| crystal | system | theory | remark | mean abs(C_Q) of ¹⁷O bonded to 1 In and 2 Ga (6 sites) [MHz] | size of the quadrupole coupling C_Q of ¹⁷O (mean over the 5 sites where it's bonded to 1 In, 1 Ga and 2 Zn) [MHz] |
|---|---|---|---|---|---|
| a-InGaZnO4 (cooling rate 270 K/ps) | O atom (of those within 4 Å) whose 1s level changes most at an O vacancy (charge +2) | r2SCAN | such values missed their lab check; a learned potential made the glass; some sites aren't minima in HSE06; some sites include a lasting rearrangement of the glass | 5.57 | 3.04 |